crystal	space group	system	functional	remark	highest spin moment of any atom [Bohr magnetons]
Nb4MoSSe9	R3m	-	HSE06+D3(BJ)	-	0.720
Rb2ReI6(111) surface	Fm-3m, cubic	19.4 Å film	LDA	not the ground state	1.933